Calculated properties

r²SCAN+rVV10 run on a-SiO2 with an OH site density of 4.1 sites/nm², reaction OH* + aniline → NHPh* + H2O, slab cell with a surface area of 1.45 nm² (remark: one patch of a glass that a learned potential made; the slab has a lower form) finished: r(Si–N) for the bond formed, product structure = 1.73 Å, r(H–O) for the bond formed, product structure = 0.98 Å
r²SCAN+rVV10 run on amorphous Si3N4 with surface densities of 4.3 NH2 and 4.3 NH per nm², reaction N-H* + SiMe(NMe2)3 → N-SiMe(NMe2)2* + HNMe2 (SiMe(NMe2)3 = tris(dimethylamino)(methyl)silane), slab cell with a surface area of 1.16 nm² (remark: its edge-sharing tetrahedra may be unusually reactive; one patch of a glass that a learned potential made; the slab has a lower form) finished: r(Si–N) for the bond formed, product structure = 1.73 Å
r²SCAN+rVV10 run on amorphous Si2N2O surface terminated with 1.7 NH2, 3.4 OH and 3.4 NH groups per nm², reaction NH2* + aniline → NHPh* + NH3, slab cell with a surface area of 1.18 nm² (remark: its edge-sharing tetrahedra may be unusually reactive; one patch of a glass that a learned potential made; the slab has a lower form) finished: r(Si–N) for the bond formed, product structure = 1.72 Å